Simulation summary

Formula & Symmetry & System & Theory & Result & experimental value \\
\hline
orthorhombic Sc$_4$SeS$_3$ & #65 & - & r2SCAN & ħΩ_p 4.0 eV; rms electron speed at E$_F$ 0.50 ×10⁶ m/s; density of states at the Fermi level for both spins 0.46 per eV per atom; electron-phonon interaction constant λ$_{el}$-ph 0.53; transport EPC parameter 0.64; phonon energy at which the cumulative transport electron-phonon coupling reaches half its total 18 meV & - \\
rhombohedral MgCdS$_2$ & #160 & conduction-band electrons & r2SCAN with spin–orbit coupling & maximum power factor divided by relaxation time at 300 K 1.9 ×10¹⁰ W/(m K² s); maximum power factor divided by relaxation time at 600 K 5.2 ×10¹⁰ W/(m K² s); maximum power factor divided by relaxation time at 900 K 9.4 ×10¹⁰ W/(m K² s) & - \\
Hf7ZrO16 & P-1 & - & r2SCAN & closest Hf–O contact distance 2.04 Å; closest Zr–O contact distance 2.05 Å & - \\
rhombohedral SrTiO$_3$ & #167 & - & HSE06 & ε$_{inf}$ 5.08; refractive index n 2.25; Δn 0.003; sub-bandgap reflectance 0.149; optical polarizability 8.20 Å³ per formula unit & SrTiO3 (Pm-3m): electronic permittivity = 6.2 (square of refractive index); SrTiO3 (cubic perovskite, Pm-3m): refractive index = 2.38 (at 633 nm, 298 K); SrTiO3 (phase not stated): size of the birefringence = 0.001 (single crystal, 99% 18O-substituted, ferroelectric, approximate low-temperature maximum, zero field, rotating analyzer) \\